First-principles data

When a neutral titanium monovacancy in titanium(III) phosphide (TiP) (Fm-3m, #225) (phosphorus-rich, 32 atoms/cell) is calculated with r2SCAN meta-GGA (remark: doubtful), the energy of formation is 0.15 eV. We ran PBE+D3(BJ) on a neutral selenium monovacancy (site 1 of 3) in ordered MoS1.25Se0.75 (P3m1, #156) (36-atom cell, μi = μi(pure element)) and found that its energy of formation is 2.74 eV. We ran DFT-LDA on a neutral Ti vacancy in TiMo (Cmmm) (32-atom cell, Mo-rich) and found that its energy of formation is 2.69 eV. We ran r2SCAN+D3(BJ) on a neutral H interstitial in trigonal Se (P3121) (27-atom cell, from the pure elements) and found that its energy of formation is 1.08 eV. When neutral interstitial oxygen in ordered Ge2.5Si0.5N4 (F-43m, #216) (28-atom cell, μi = μi(pure element)) is calculated with MACE-MPA-0+D3(BJ) (machine-learned potential), the energy of formation is 1.81 eV. When a neutral Zr vacancy in a sheet of ZrTaS4 (36-atom cell, from the pure elements) is calculated with PW91 (remark: doubtful: it includes the strain energy of another functional's geometry), the energy of formation is 5.01 eV. When a neutral sulfur monovacancy (site 1 of 3) in ordered SnS1.5Se0.5 (P3m1, #156) (24-atom cell, μi = μi(pure element)) is calculated with DFT-LDA, the energy of formation is 1.89 eV. We ran DFT (PBEsol) on a neutral tungsten monovacancy in TiW intermetallic (P21/m, #11) (titanium-rich, 32 atoms/cell) and found that its energy of formation is 3.10 eV.